Calculated properties

transition-state theory on ωB97M-V//r²SCAN+rVV10 with a CCSD(T) cluster correction gives the etch step (*O)3Si(OH) + HF(g) + H2O(g) → (*O)2SiF(OH) + *OH + H2O(g) (HF breaking the Si-O back bond, with H2O as the proton's relay) on OH-covered amorphous SiO2 (4.1 nm⁻²) (1.45 nm² cell, Si site starting with 1.60, 1.63, 1.64 and 1.64 Å bonds to O) (remark: r2SCAN+rVV10 missed its lab check on barriers; a higher saddle may lie on the way; one patch of a glass that a learned potential made; one site of one small amorphous model; the products lie above the transition state; the surface is metastable, as it has a lower form) a log10 of the rate constant (s⁻¹) from the adsorbed state at 25 °C of -5.6, a log10 of the rate constant (s⁻¹) from the adsorbed state at 250 °C of 2.2 and a log10 of the rate constant (s⁻¹) from the adsorbed state at 600 °C of 6.3.
transition-state theory with Eckart tunneling on PW6B95-D3(BJ)//ωB97X-D3(BJ) predicts that the gas-phase reaction WF3I3 + HI → WF2I4 + HF (remark: the same calculation in ωB97M-V missed its lab check on rates) has a log10 of the bimolecular rate constant in cm³/(molecule·s) at 100 °C (high-pressure limit) of -24.3, a log10 of the bimolecular rate constant in cm³/(molecule·s) at 200 °C (high-pressure limit) of -22.2, a log10 of the bimolecular rate constant in cm³/(molecule·s) at 300 °C (high-pressure limit) of -20.8 and a log10 of the bimolecular rate constant in cm³/(molecule·s) at 400 °C (high-pressure limit) of -19.8.
rev-vdW-DF2 predicts that CH3Cl adsorbate on NiAl(100), Al-terminated (remark: this method missed its lab check) has an adsorption energy (negative values indicate binding) of -0.49 eV and a formation energy relative to CH4(g), HCl(g) and H2(g) of 0.36 eV.
harmonic transition-state theory on r²SCAN+rVV10//rev-vdW-DF2 predicts that the reaction Ir(Me-amd)(CO)2* → Ir(CO)2* + Me-amd* on Ir(111) precovered with 7.4 O per nm² (1.61 nm² cell, Me-amd: N,N'-dimethylacetamidinate) (remark: the same calculation in rev-vdW-DF2 missed its lab check on clean surfaces' barriers; DFT didn't follow the whole path; may be too fast, as any rise to the separated fragments isn't counted) has a log10 of the rate constant of the forward reaction in s⁻¹ at 200 °C of 3.0, a log10 of the rate constant of the forward reaction in s⁻¹ at 300 °C of 4.9, a log10 of the rate constant of the forward reaction in s⁻¹ at 400 °C of 6.3 and a log10 of the reactive uptake coefficient at 300 °C, excluding site blocking by the layer of 0.0.